| Formula | Case | Theory | Remark | Segregation energy at the most stable site, relative to a substitutional site in bulk Cu (negative = favorable segregation) [eV] |
|---|---|---|---|---|
| Si at the Σ13 (320)[001] symmetric tilt grain boundary in fcc Cu | one solute atom per 0.69 nm² | DFT (r2SCAN) | this method missed its lab check | -0.31 |